Calculated properties

[PBEsol] Ag₂F₆Sn (P3̄1m) (remark: doubtful: the cell is unstable against strain in DFT): single-crystal elastic constant C11 = 59.69 GPa, single-crystal elastic constant C12 = 50.57 GPa, single-crystal elastic constant C13 = 61.83 GPa, single-crystal elastic constant C33 = 85.60 GPa, single-crystal elastic constant C44 = 1.41 GPa
[optB86b-vdW] Ba2PtAu (Amm2) (remark: doubtful: it includes the strain energy of another functional's geometry): heat of formation = -0.8 eV atom⁻¹